Computed values

## a free-standing (112) film of 8 cation layers cut from tetragonal (P42/nmc) HfO2, indexed on a 3.6 × 3.6 × 5.2 Å cell, bare
r²SCAN+rVV10 results
remark: not checked against measurements; it may have no barrier to the lower form; only metastable
effective coordination number in cation layer 7 (counted from the face with the higher vacuum level): 6.6
effective coordination number in cation layer 8 (counted from the face with the higher vacuum level): 5.2

## the reaction Mo(Cp)* → Mo(cyclo[CCHCHCHCH])* + H* on Si-terminated hexagonal MoSi2(10-11)
rev-vdW-DF2 results
remark: this method puts whole depositions too far uphill
reaction energy (each species adsorbed separately): 0.00 eV

## m-zirconia, point defect Sn_{Zr}, charge +1, spin 1/2, about C1 symmetry, nucleus: Sn with 7 O at 2.03 to 2.41 Å, part of the defect, 2.17 Å from the atom with the most spin
r²SCAN on HSE06 geometries results
net spin on the atom (in its Voronoi cell): -0.006 electrons

## BHCl2/Mo(110)
r²SCAN+rVV10//rev-vdW-DF2 results
remark: the same calculation in rev-vdW-DF2 missed its lab check
adsorption energy (negative if bound): -2.64 eV
formation energy (against HCl(g), BH3(g) and H2(g)): -4.41 eV

## a C dangling bond (backed by three Si) near the interface of SiO2 on the polar faces of 4H-SiC, 0.8 Å into the 4H-SiC from interface 2, the C face, (000-1), of 4H-SiC against SiO2, total charge +1, reaction: C-H → bare C + H in a nearby bond
HISS results
remark: one path at one site in one model; the same calculation in HSE06 missed its lab check
reverse barrier: 1.02 eV

## interstitial hydrogen in amorphous In2O3, charge +1, as a hydroxyl whose O is bonded to In at 2.14 Å, In at 2.27 Å, In at 2.42 Å, with the next O 1.61 Å from H
r2SCAN results
remark: a learned potential made the glass; this method's wavenumbers just missed their lab check
harmonic O-H stretch wavenumber: 2749 cm-1
O-H bond length: 1.015 Å
Bader charge of H: 0.62 e

## aqueous half-reaction [MoOF4(OH)]⁻ + H⁺ + e⁻ ⇌ [MoOF4(H2O)]⁻
LC-ωPBE-D3(BJ)/SMD//B3LYP-D4 with no outer waters results
remark: the same calculation in ωB97M-V/SMD missed its lab check; the method's mean absolute error on like measurements is 0.44 V
standard reduction potential vs SHE: 1.06 V

## thermal ALD of TiAl on Al-terminated γ-TiAl(110) from TiF4, then Al(N(CH3)2)3, then H2, doses: 10 Pa for 2 s then 100 Pa for 10 s then 100 Pa for 10 s, with 5 s purges
a mean-field microkinetic model on optB88-vdW//rev-vdW-DF2 (worse than guessing on published processes) results
remark: this model missed its lab check; saturation is unsure, as dense layers rebuild the surface; no growth of TiAl, with solid TiC favoured; that may be false, as this functional puts deposition too far uphill; not yet steady
net Al growth per cycle (200 °C): 0.00 atoms/nm²
net Ti growth per cycle (200 °C): 0.079 atoms/nm²
net Al growth per cycle (400 °C): -0.023 atoms/nm²
net Ti growth per cycle (400 °C): 0.00 atoms/nm²

## the reaction CH3C(CH2)CHC(CH3)CH2O* → dmpd* + O* on Ru(10-11), dmpd: 2,4-dimethylpentadienyl
RPBE//rev-vdW-DF2 results
activation barrier from the adsorbed reactant: 0.63 eV

## amorphous InGaZnO4 generated with a cooling rate of 3 K/ps, O atom (bonded to 1 In, 2 Ga and 1 Zn; 2.84 Å from the defect) at an O vacancy holding two H (charge +2; as one H on metal and a hydroxyl; the missing O was bonded to 2 In, 1 Ga and 1 Zn; nearest metals Ga at 1.9 Å, Zn at 2.1 Å, In at 2.3 Å, In at 2.5 Å and Zn at 3.3 Å)
r2SCAN results
remark: not checked against measurements; a learned potential made the glass; without the cell's charged background, about 0.2 eV higher per unit of positive charge; with the core hole its sign may differ
initial-state O 1s binding-energy shift (relative to its element's mean in the defect-free film): 0.85 eV
initial-state O 1s binding-energy shift (relative to the same atom without the defect): 0.20 eV

## first intermediate for Ga-As bond breaking with aqueous HF2⁻ as the etching species (GaAs represented by the Ga(OH)2(H2O)-AsH2 cluster), 3 further explicit waters, etchant at 1 mol/L, a path on which the metal first binds the new group; at this point: with the bond whole and a new group other than water on the metal
B3LYP-D4/C-PCM results
Ga-As distance (bond to the leaving group): 2.422 Å
Ga-F distance (new bond): 1.864 Å
angle between the new bond and the bond to the leaving group: 113 degrees

## HfO2 in the tetragonal P42/nmc structure with Sr replacing 6.25% of the cations, charge-balanced by vacancies on 3.12% of the O sites, clamped to the polar phase's (001) plane at 0% biaxial strain, in its own lowest orientation, one quasi-random Hf30Sr2O62 cell
r²SCAN+rVV10 results
remark: the tetragonal cell is distorted, and is tetragonal only on average
effective coordination number of Sr: 7.3
mean bond length of Sr: 2.497 Å
effective coordination number of Hf: 6.5
mean bond length of Hf: 2.129 Å
effective coordination number of O: 3.3
mean bond length of O: 2.136 Å

## magnesium and niobium co-doped ZrO2, monoclinic P21/c polymorph, 3.12% and 6.25% of cation sites respectively, stress-free, one quasi-random Zr29Nb2MgO64 cell
r²SCAN+rVV10 results
remark: not checked against measurements
mean optical permittivity: 4.95

## wurtzite gallium nitride, point defect Ti_{i}, with the pure elements as reservoirs
r²SCAN with HSE06 band edges results
remark: a lower state may be missing; an unsure finite-size correction; not checked against measurements
formation energy with Fermi level in mid gap: 3.37 eV
most stable charge with Fermi level in mid gap: 3 e

## glassy Si4O5N2, reaction Si-N + H2O → Si-OH + H-N of one molecule with one Si-N bond, at one 1.73 Å bond picked as typical, with the attacked Si bonded to 2 O and 2 N, and the leaving N to 3 Si at angles of 131° and 131° to the bond, before the molecule comes
r²SCAN+rVV10 results
remark: a learned potential made the glass
Bader charge of the attacked Si: 3.19 e
Bader charge of the leaving N: -2.29 e

## iPrOH adsorbed on bare Co(0001), coverage 1.19 per nm², intact
rev-vdW-DF2 results
remark: the same calculation in r2SCAN+rVV10 missed its lab check
adsorption energy (negative if bound): -0.70 eV

## hydroxylated rutile-SnO2(110) carrying 4.7 terminal OH nm⁻² and 4.7 bridging OH nm⁻², reaction O-H* + SiMe3(NMe2) → O-SiMe3* + HNMe2 (first ligand exchange), 1.29 nm² cell
HSE06-D3(BJ)//r²SCAN+rVV10 results
remark: not checked against measurements; sensitive to the slab's thickness
adsorption energy before reaction (negative if bound): -0.82 eV
reaction energy (from the separated reactants to the separated products): -0.89 eV
reaction energy (from the separated reactants to the adsorbed products, before desorption): -1.03 eV
desorption energy of the gaseous product: 0.14 eV

## gaseous OsO3F, name: fluorotrioxoosmium
r²SCAN-D4//ωB97X-D3(BJ) results
remark: not checked against measurements
vertical ionization energy: 9.86 eV
adiabatic ionization energy: 9.31 eV
vertical electron affinity: 2.07 eV
adiabatic electron affinity: 2.97 eV
anion vertical detachment energy: 3.67 eV

## C2H4 adsorbed on the bare (110) facet of Ta, coverage 0.81 per nm², intact
r²SCAN+rVV10 results
remark: at best metastable, as a reacted form is lower in r2SCAN+rVV10
shortest bond from adsorbate C to surface Ta: 2.25 Å
shortest bond from adsorbate H to surface Ta: 2.11 Å
largest change in C-C bond length on adsorption: 0.211 Å
largest change in C-H bond length on adsorption: 0.056 Å

## amorphous mixed oxide of indium, gallium and zinc in the atomic proportions 3:1:2, O atom (neighbours In at 2.06 Å (which has 5 O), In at 2.07 Å (4 O), In at 2.19 Å (6 O); 2.23 Å from the defect) at an O vacancy (charge +1; the missing O was bonded to 2 In and 1 Ga; nearest metals Ga at 1.7 Å, In at 2.1 Å, In at 2.4 Å, Ga at 3.4 Å and Zn at 3.5 Å)
r2SCAN results
remark: not checked against measurements; a learned potential made the glass; this form is never the stable one in HSE06
isotropic ¹⁷O hyperfine coupling: -43.7 MHz
principal ¹⁷O hyperfine value (smallest in size): -33.1 MHz
principal ¹⁷O hyperfine value (middle in size): -33.3 MHz
principal ¹⁷O hyperfine value (largest in size): -64.7 MHz

## α-quartz silica (P3221, no. 154), point defect Sb_{Si}, charge 0, spin 1/2, about C1 symmetry, nucleus: O with 2 Si at 1.62 to 1.63 Å, 3.32 Å from the atom with the most spin
HSE06 results
principal ¹⁷O hyperfine value (smallest in size): -9.23 MHz
principal ¹⁷O hyperfine value (middle in size): -9.29 MHz
principal ¹⁷O hyperfine value (largest in size): -13.7 MHz
core-polarization part of the isotropic ¹⁷O hyperfine coupling: 0.86 MHz

## gas-phase dissociation CrO2Me2⁺ (rearranged) → CrO2Me + CH3⁺
ωB97M-V//ωB97X-D3(BJ) results
remark: not checked against measurements; unsure, as CCSD(T) disagrees; the double hybrid and the other functionals disagree
dissociation energy at 0 K: 3.93 eV

## e + RhF2 → F + RhF+ + 2e (dissociative ionization, gas phase)
r²SCAN-D4//ωB97X-D3(BJ) results
remark: not checked against measurements
thermochemical threshold energy at 0 K: 13.62 eV

## aqueous reaction H2O + [Si(OH)3(OB(OH)3)]⁻ → [B(OH)4]⁻ + Si(OH)4, undissociated molecules at 1 mol/L in pure water, no explicit solvent
r²SCAN-D4/SMD//B3LYP-D4 results
remark: checked against only a few measurements
Gibbs energy of reaction at 25 °C: 12.0 kJ/mol